Simulation summary

At the RPBE//r2SCAN+rVV10 level, the removal of one surface atom as SiF4(g) on bare 2×2-reconstructed Si(111) containing adatoms and rest atoms, following fluorine adsorption to 15.6 × 10¹⁴ cm⁻² (surface area of 1.53 nm² per cell) (remark: not checked against measurements; a rebuilt layer, which a real surface needn't reach; an upper bound) shows a lowest removal energy found among the sites, with any ligands supplied by the surface of 1.24 eV.

According to RPBE//r2SCAN+rVV10, the removal of one surface atom as GeO(g) on H-capped Ge(111) (H:Ge = 1:1 in the top layer) carrying 0.8 adsorbed O per nm² (surface area of 1.25 nm² per cell) (remark: not checked against measurements; an upper bound) has a lowest removal energy found among the sites, with any ligands supplied by the surface of 2.86 eV.